Computed values

Crystal & Symmetry & System & lab value & Functional & Remark & Result \\
\hline
zinc-blende InP & F-43m & -2.4% uniaxial strain along [111] & - & Vashishta (force field) & - & energy relative to the unstrained cell 4.248 meV/atom; uniaxial stress, positive in tension -2.192 GPa \\
epsilon-tantalum nitride & No. 189 & - & resistivity 128 μΩ cm (ε) & DFT (r2SCAN) & - & phonon-limited resistivity at 300 K 11.2 μΩ cm \\
tetragonal strontium zinc nitride Sr$_{2}$ZnN$_{2}$ & No. 139 & - & - & PET-OMat-S (machine-learned potential) & - & mean lattice thermal conductivity at 300 K 4.886 W/(m K); lattice thermal conductivity across the c axis at 300 K 4.290 W/(m K); lattice thermal conductivity along the c axis at 300 K 6.079 W/(m K); mean lattice thermal conductivity at 300 K with a single isotope of each element 4.981 W/(m K) \\
KAs4O6Cl & P6/mmm & - & - & MS2 & - & calculated smallest direct gap 3.754 eV \\
L12 NbIr$_{3}$ & - & constrained to the HfIr$_{3}$ lattice & - & DFT (PBE) & - & lowest optical phonon at the zone centre (negative if imaginary) 120.2 cm⁻¹ \\
TiSiC2 & P-4m2 & - & - & DFT (PBEsol) & - & mean electron mass 0.50 m_e \\
cubic intermetallic LiPdAl$_{2}$ & No. 225 & - & - & DFT-LDA & - & lowest optical phonon at the zone centre (negative if imaginary) 201.1 cm⁻¹ \\
TiAgCuAl & P4mm & - & - & SevenNet-0 (machine-learned potential) & doubtful: it relaxed to a cell whose proportions differ from the given one's by over 8% & lowest optical phonon at the zone centre (negative if imaginary) 124.2 cm⁻¹ \\